Calculated properties

| Crystal | Symmetry | Case | Method | Remark | Work function φ [eV] |
|---|---|---|---|---|---|
| IrNiO4 | - | slab model of the (001) surface, approximately 10 Å thick, indexed in the unit cell of the ordered structure | r²SCAN | doubtful | 6.2 |
| Pd5Ni7 | C2/m | (100) surface, 17.5 Å film | r²SCAN | - | 4.7 |
| (010)-oriented Ag2In surface | Pnma | 8.4 Å thick layer | HISS | - | 4.2 |
| (10-10)-oriented GeNi2Zn2 surface | P-3m1 | 3.4 Å thick layer | r²SCAN | doubtful | 4.5 |
| (110)-oriented Ca4FeO5 surface | I4/m | 10.4 Å thick layer | PBEsol | - | 1.8 |
| (001)-oriented C3Cr2Hf2 surface | C2/m | 9.7 Å thick layer | r²SCAN | doubtful | 3.9 |
| (110)-oriented TaW5 surface | C2/m | 6.0 Å thick layer | r²SCAN | - | 4.2 |
| V2CGe | R3m | (11-20) surface, 8.8 Å film | r²SCAN | - | 4.1 |
| (110)-oriented MnTi2Zr surface | P4/mmm | 4.2 Å thick layer | r²SCAN | - | 3.9 |
| AlCuNiTi | - | slab model of the (110) surface, thickness ~8 Å, Ir replacing the outermost Al atoms | PBEsol | - | 4.9 |
| TaNb2Mo3 | Cmm2 | (010) surface, 11.4 Å film | HSE06 | - | 4.6 |
| BiCaPd | - | slab model of the (110) surface, thickness ~7 Å, Y replacing the outermost Ca atoms | HSE06 | - | 4.2 |